Simulation summary

amorphous InGaZnO4 (cooled at 270 K/ps), Zn atom (with a share of the trapped electrons; neighbours O at 1.96, 2.10 and 2.49 Å; nearest metal Ga at 2.60 Å; 2.11 Å from the defect) at an O vacancy holding one H (charge -1; as H on metal; the missing O was bonded to 2 In and 2 Zn; nearest metals Zn at 1.8 Å, In at 2.1 Å, Zn at 2.1 Å, In at 2.4 Å and Ga at 3.3 Å) | HSE06 on r2SCAN geometries (remark: such values missed their lab check; a learned potential made the glass; it may ionize in a larger cell; metals trap two of the electrons, and in HSE06 such forms are almost never as stable as charge +1) | QCC C_Q for Zn-67: 29.3 MHz | asymmetry η$_{Q}$ of the quadrupole coupling tensor: 0.82
a-In-Zn-O (cation ratio In:Zn = 1:3), Zn atom (with a share of the trapped electrons; neighbours O at 1.95 and 1.96 Å; nearest metal In at 2.72 Å; 1.53 Å from the defect) at an O vacancy holding one H (charge -1; as H on metal; the missing O was bonded to 1 In and 3 Zn; nearest metals Zn at 1.5 Å, Zn at 2.0 Å, Zn at 2.1 Å, In at 2.1 Å and In at 3.5 Å) | LAK on r2SCAN geometries (remark: such values missed their lab check; a learned potential made the glass; it may ionize in a larger cell; metals trap two of the electrons, and in HSE06 such forms are almost never as stable as charge +1) | QCC C_Q for Zn-67: 42.4 MHz | asymmetry η$_{Q}$ of the quadrupole coupling tensor: 0.26
amorphous multicomponent oxide with In, Ga and Zn cations in a mole ratio of 1:2:1, Zn atom (bonded to 4 O; to 5 O without the defect; 2.34 Å from the defect) at an O vacancy holding two H (charge +2; as one H on metal and a hydroxyl; the missing O was bonded to 1 In, 2 Ga and 1 Zn; nearest metals Ga at 1.7 Å, Ga at 2.2 Å, In at 2.4 Å, Zn at 2.5 Å and Zn at 3.6 Å) | LAK on r2SCAN geometries (remark: such values missed their lab check; a learned potential made the glass) | QCC C_Q for Zn-67: 25.6 MHz
amorphous multicomponent oxide with In, Ga and Zn cations in a mole ratio of 1:3:2, Zn atom (bonded to 4 O at 1.94 to 2.03 Å), quenched sample no. 5, free of defects | LAK on r2SCAN geometries (remark: such values missed their lab check; a learned potential made the glass) | QCC C_Q for Zn-67: -14.1 MHz
amorphous multicomponent oxide with In, Ga and Zn cations in a mole ratio of 1:1:2, Zn atom (bonded to 4 O and 1 H; to 4 O without the defect; 1.83 Å from the defect) at interstitial H (charge -1; as H on metal; nearest metals Zn at 1.7 Å, Zn at 1.8 Å, Ga at 2.2 Å, Zn at 2.9 Å and Zn at 3.1 Å) | r2SCAN (remark: such values missed their lab check; a learned potential made the glass; usually not the lowest form at this charge; includes a lasting rearrangement of the glass) | QCC C_Q for Zn-67: 26.6 MHz | asymmetry η$_{Q}$ of the quadrupole coupling tensor: 0.56